According to PET-MAD-S 1.6 (machine-learned potential), tetragonal CaRb2H4 [#139] (-1% biaxial strain in the (110) plane) has a strain energy per atom of 0.546 meV per atom and a mean biaxial stress (tension positive) of -0.425 GPa.